First-principles data

| Compound | Space group | System | Theory | r2SCAN BTE lattice thermal conductivity at 500 K, averaged over x, y and z [W/m·K] | Lowest directional κ$_{L}$ at 500 K (r2SCAN, phonon BTE) [W/m·K] | Ratio of maximum to minimum directional lattice thermal conductivity at 500 K from the Boltzmann transport equation with the r2SCAN functional | Mean relative spectral width of the phonon modes at 500 K from Boltzmann transport theory at the r²SCAN level [%] | r2SCAN BTE coherent share of κ$_{lat}$ at 500 K [%] |
|---|---|---|---|---|---|---|---|---|
| Cu$_{2}$HgSiTe$_{2}$Se$_{2}$ | C2 | temperature: 500 | Boltzmann equation in r2SCAN+rVV10 | 0.87 | 0.69 | 1.41 | 6.19 | 13.73 |
| AgCd2GaS4 | Pmn21 | temperature: 500 | Boltzmann equation in r2SCAN | 1.06 | 1.01 | 1.11 | 4.37 | 13.41 |